DFT results

compound, system, functional, remark, result
intermediate of the gas-phase ligand exchange Ir(MeCp)(chd) + AlH3 → IrH(chd) + AlH2(MeCp), "singlet, with both the old and the new bonds; chd: 1,3-cyclohexadiene", PBE0-D3(BJ)//ωB97X-D3(BJ), not checked against measurements, relative enthalpy at 298 K (vs. separated reactants) -100.7 kJ mol⁻¹
gas-phase electron-impact dissociative ionization e + ScCl₃(NH₃) → ScCl₃⁺ + NH₃ + 2e, -, r2SCAN-D4//ωB97X-D3(BJ), not checked against measurements, thermodynamic threshold energy at 0 K 12.20 eV